DFT results

With r2SCAN+SOC, we obtain for Hf3Pd2Pb3 [No. 189] a volume per atom of 21.1 Å^3/atom. Calculations on Na2HgSnS2Te2 [No. 42] (uniaxially strained by +1.5% along [001]) with LDA yield an electronic density of states near the Fermi level (within about 0.2 eV) of 0.101 states/eV per atom.